When an O atom (neighbours Zn at 1.85 Å (which has 4 O), Ga at 1.91 Å (5 O), In at 2.21 Å (6 O); 2.18 Å from the defect) at an O vacancy holding one H (charge +1; as H on metal; the missing O was bonded to 1 In, 1 Ga and 2 Zn; nearest metals Ga at 1.9 Å, Zn at 2.1 Å, Zn at 2.5 Å, In at 2.6 Å and Ga at 3.5 Å) in a-InGaZnO4 model prepared by cooling at 3 K/ps is calculated with r2SCAN meta-GGA (remark: not checked against measurements; a learned potential made the glass; without the cell's charged background, about 0.2 eV higher per unit of positive charge; with the core hole its sign may differ), the initial-state O 1s binding-energy shift (relative to its element's mean in the defect-free film) is -0.46 eV and the initial-state O 1s binding-energy shift (relative to the same atom without the defect) is 0.45 eV.

We ran r2SCAN meta-GGA on an O atom (bonded to 4 Ga; to 3 Ga without the defect; 2.91 Å from the defect) at an O vacancy holding one H (charge -1; as H on metal; the missing O was bonded to 3 Ga; nearest metals Ga at 1.5 Å, Ga at 1.7 Å, Ga at 1.9 Å, Ga at 3.3 Å and Ga at 3.5 Å) in a-GaZnO (Ga:Zn = 5:1) (remark: not checked against measurements; a learned potential made the glass; metals trap two of the electrons, and in HSE06 such forms are almost never as stable as charge +1; without the cell's charged background, about 0.2 eV higher per unit of positive charge; with the core hole its sign may differ) and found that its initial-state O 1s binding-energy shift (relative to its element's mean in the defect-free film) is -0.11 eV and its initial-state O 1s binding-energy shift (relative to the same atom without the defect) is -0.32 eV.

When an O atom (bonded to 3 Ga; 2.86 Å from the defect) at an O vacancy holding one H (charge +1; as H on metal; the missing O was bonded to 3 Ga; nearest metals Ga at 1.7 Å, Ga at 2.0 Å, Ga at 2.7 Å, Zn at 3.2 Å and Zn at 3.2 Å) in a-GaZnO (Ga:Zn = 1:1) is calculated with r2SCAN meta-GGA (remark: not checked against measurements; a learned potential made the glass; without the cell's charged background, about 0.2 eV higher per unit of positive charge; with the core hole its sign may differ), the initial-state O 1s binding-energy shift (relative to its element's mean in the defect-free film) is 0.22 eV and the initial-state O 1s binding-energy shift (relative to the same atom without the defect) is 0.10 eV.

We ran r2SCAN meta-GGA on an O atom (bonded to 3 Ga; 3.47 Å from the defect) at interstitial H (charge -1; as H on metal; nearest metals Ga at 1.5 Å, Ga at 2.3 Å, Ga at 3.0 Å, Ga at 3.4 Å and Ga at 3.5 Å) in amorphous Ga2O3 (a-Ga2O3) (remark: not checked against measurements; a learned potential made the glass; usually not the lowest form at this charge; includes a lasting rearrangement of the glass; without the cell's charged background, about 0.2 eV higher per unit of positive charge; with the core hole its sign may differ) and found that its initial-state O 1s binding-energy shift (relative to its element's mean in the defect-free film) is 0.47 eV and its initial-state O 1s binding-energy shift (relative to the same atom without the defect) is -0.07 eV.

When an O atom (bonded to 2 In and 2 Ga; 2.36 Å from the defect) at an O vacancy holding two H (charge +2; as one H on metal and a hydroxyl; the missing O was bonded to 1 In, 1 Ga and 2 Zn; nearest metals Ga at 1.7 Å, Zn at 2.1 Å, Zn at 2.3 Å, In at 2.8 Å and Ga at 3.5 Å) in amorphous indium gallium zinc oxide with an atomic ratio of In:Ga:Zn = 1:3:2 is calculated with r2SCAN meta-GGA (remark: not checked against measurements; a learned potential made the glass; without the cell's charged background, about 0.2 eV higher per unit of positive charge; with the core hole its sign may differ), the initial-state O 1s binding-energy shift (relative to its element's mean in the defect-free film) is 0.68 eV and the initial-state O 1s binding-energy shift (relative to the same atom without the defect) is 0.28 eV.

When an O atom (bonded to 2 In and 1 Ga; 3.17 Å from the defect) at interstitial H (charge +1; as a hydroxyl; nearest metals Zn at 2.4 Å, Zn at 2.6 Å, In at 2.7 Å, In at 2.7 Å and In at 2.8 Å) in amorphous indium gallium zinc oxide with an atomic ratio of In:Ga:Zn = 2:2:1 is calculated with r2SCAN meta-GGA (remark: not checked against measurements; a learned potential made the glass; without the cell's charged background, about 0.2 eV higher per unit of positive charge; with the core hole its sign may differ), the initial-state O 1s binding-energy shift (relative to its element's mean in the defect-free film) is -0.21 eV and the initial-state O 1s binding-energy shift (relative to the same atom without the defect) is 0.07 eV.

We ran r2SCAN meta-GGA on an O atom (bonded to 2 In, 1 Ga and 1 Zn; 2.53 Å from the defect) at an O vacancy (charge +2; the missing O was bonded to 2 In and 2 Zn; nearest metals Zn at 1.8 Å, Zn at 2.1 Å, In at 2.3 Å, In at 2.7 Å and Ga at 3.3 Å) in amorphous In-Ga-Zn oxide (In:Ga:Zn = 2:1:1) (remark: not checked against measurements; a learned potential made the glass; includes a lasting rearrangement of the glass; without the cell's charged background, about 0.2 eV higher per unit of positive charge; with the core hole its sign may differ) and found that its initial-state O 1s binding-energy shift (relative to its element's mean in the defect-free film) is 0.33 eV and its initial-state O 1s binding-energy shift (relative to the same atom without the defect) is 0.07 eV.

We ran r2SCAN meta-GGA on an O atom (bonded to 1 In and 2 Ga; 3.90 Å from the defect) at an O vacancy (charge +2; the missing O was bonded to 1 In and 2 Ga; nearest metals In at 1.9 Å, Ga at 2.0 Å, Ga at 2.1 Å, In at 3.3 Å and In at 3.4 Å) in a-InGaO (In:Ga = 1:2) (remark: not checked against measurements; a learned potential made the glass; includes a lasting rearrangement of the glass; without the cell's charged background, about 0.2 eV higher per unit of positive charge; with the core hole its sign may differ) and found that its initial-state O 1s binding-energy shift (relative to its element's mean in the defect-free film) is 0.27 eV and its initial-state O 1s binding-energy shift (relative to the same atom without the defect) is 0.82 eV.

We ran r2SCAN meta-GGA on an O atom (bonded to 1 In and 3 Zn; 3.33 Å from the defect) at interstitial H (charge +1; as a hydroxyl; nearest metals Zn at 2.2 Å, Ga at 2.5 Å, Ga at 2.8 Å, Zn at 2.8 Å and In at 3.0 Å) in amorphous indium gallium zinc oxide with an atomic ratio of In:Ga:Zn = 3:1:2 (remark: not checked against measurements; a learned potential made the glass; without the cell's charged background, about 0.2 eV higher per unit of positive charge; with the core hole its sign may differ) and found that its initial-state O 1s binding-energy shift (relative to its element's mean in the defect-free film) is 0.32 eV and its initial-state O 1s binding-energy shift (relative to the same atom without the defect) is 0.15 eV.

When an O atom (bonded to 1 In, 1 Ga and 1 Zn; 2.80 Å from the defect) at interstitial H (charge +1; as a hydroxyl; nearest metals Zn at 2.5 Å, Zn at 2.5 Å, Zn at 2.5 Å, In at 2.6 Å and In at 2.7 Å) in amorphous In-Ga-Zn oxide (In:Ga:Zn = 2:1:2) is calculated with r2SCAN meta-GGA (remark: not checked against measurements; a learned potential made the glass; the structure isn't a minimum in HSE06; without the cell's charged background, about 0.2 eV higher per unit of positive charge; with the core hole its sign may differ), the initial-state O 1s binding-energy shift (relative to its element's mean in the defect-free film) is -0.26 eV and the initial-state O 1s binding-energy shift (relative to the same atom without the defect) is -0.15 eV.

When an O atom (bonded to 2 In, 1 Ga and 1 Zn; 3.24 Å from the defect) at an O vacancy holding two H (charge +2; as one H on metal and a hydroxyl; the missing O was bonded to 1 In and 2 Ga; nearest metals Ga at 2.0 Å, In at 2.0 Å, Ga at 2.5 Å, Zn at 3.5 Å and Ga at 3.5 Å) in amorphous indium gallium zinc oxide with an atomic ratio of In:Ga:Zn = 2:3:1 is calculated with r2SCAN meta-GGA (remark: not checked against measurements; a learned potential made the glass; without the cell's charged background, about 0.2 eV higher per unit of positive charge; with the core hole its sign may differ), the initial-state O 1s binding-energy shift (relative to its element's mean in the defect-free film) is -0.15 eV and the initial-state O 1s binding-energy shift (relative to the same atom without the defect) is 0.18 eV.

We ran r2SCAN meta-GGA on an O atom (bonded to 3 In and 1 Zn; 2.91 Å from the defect) at interstitial H (charge +1; as a hydroxyl; nearest metals In at 2.6 Å, In at 2.6 Å, In at 2.7 Å, In at 2.8 Å and In at 2.8 Å) in a-InZnO (In:Zn = 1:1) (remark: not checked against measurements; a learned potential made the glass; includes a lasting rearrangement of the glass; without the cell's charged background, about 0.2 eV higher per unit of positive charge; with the core hole its sign may differ) and found that its initial-state O 1s binding-energy shift (relative to its element's mean in the defect-free film) is 0.05 eV and its initial-state O 1s binding-energy shift (relative to the same atom without the defect) is 0.12 eV.